Simulation summary

O19 Os6 Yb4 [I23] / r2SCAN / net magnetic moment μ 0.00 Bohr magnetons per atom